DFT results

## zinc-blende SiC, vanadium at the carbon position, 1E20 defects/cm3 of charge +3, V shifted off its lattice site (interstitial-like, adjacent vacancy), phonon scattering by carriers not included
HSE06 (partly with r2SCAN force constants) + T-matrix and Boltzmann transport results
remark: the same calculation in r2SCAN missed its lab check on dopants that give free carriers; the defect's scattering is probably a little low; may not be converged in the phonon mesh
κL (300 K, defect IFC perturbation only): 190 W m-1 K-1